Calculated properties

GeSClF in Pna21, #33, (071) surface / r2SCAN / surface energy 0.02 J/m2
KBaScPoO6 in P4/nmm / r2SCAN / density 6.13 g/cm³ / energy above competing phases -60 meV/atom / cohesive energy 4.90 eV/atom